Simulation summary

| Formula | Space group | Case | Theory | Displacement d_max of the most displaced host atom [Å] |
|---|---|---|---|---|
| monoclinic WTiMo2Te8 | Cm, #8 | neutral W_i, 24-atom host supercell | rVV10 | 0.752 |